Simulation summary

tetragonal VNaK₂O₈ in I-42m, no. 121 / LDA+U / electron effective mass m* 3.48 m0
CaCu3Si in I4mm / HSE06 / DOS near EF (about ±0.2 eV) 0.294 states/eV per atom
tetragonal Ga₂CuCo in I-4m2, no. 119 / PBEsol / ΔHf -0.2 eV/atom
hexagonal CuLaSb in P6₃/mmc, no. 194 / PET-OMat-S (machine-learned potential) (remark: without LO-TO splitting) / highest phonon wavenumber at q = 0 (without LO–TO splitting) 208 cm^-1
tetragonal Pt₃ZrMg₂ in P4/mmm, no. 123 / r²SCAN / mass per unit volume 12.23 g cm⁻³ / mean NN distance 2.762 angstrom / unit-cell parameter a 3.055 angstrom / c 10.55 angstrom / average distance from the Zr site to its 12 nearest neighbors 2.932 angstrom
cubic Ru₂ZrSi in Fm-3m, no. 225, -2% uniaxial strain parallel to [001] / PBEsol+DMFT / maximum dynamically screened moment of a d shell in the paramagnetic state 0.000 μ_B / instantaneous d-shell moment (maximum over sites) 1.434 μ_B
orthorhombic Al₂S₂Se in Imm2, no. 44 / LDA / mh* (harmonic average over directions) 0.740 m0
MgSc2GeO6 in R3 / SevenNet-0+D3(BJ) (machine-learned potential) / V/N 11 Å³/atom
monoclinic PtZrS₄ in Cm, no. 8 / r2SCAN+D3(BJ) / ΔHf -0.9 eV/atom
FrYSe2 in R-3m, +1.6% uniaxial strain along [11-20], other dimensions held / LDA / computed E_gap 1.7 eV
tetragonal IrCo₃Nb₄ in I4/mmm, no. 139 / PBEsol / DOS near EF (about ±0.2 eV) 0.951 states/eV per atom
orthorhombic W₂Cr₃V in Amm2, no. 38 / HSE06 / computed E_gap 0.0 eV
rhombohedral Mg₅S₂SeTe₂ in R3m, no. 160 / r2SCAN+D3(BJ)-ATM / ΔHf -1.3 eV/atom
PNO2Cl6 in C2/m / LDA / ΔHf -0.6 eV/atom
tetragonal AlCu₂Ti in P4mm, no. 99 / PBEsol / ΔHf -0.2 eV/atom
orthorhombic Pt₅Ta in Cmmm, no. 65, under 8 GPa / PBEsol / computed E_gap 0.0 eV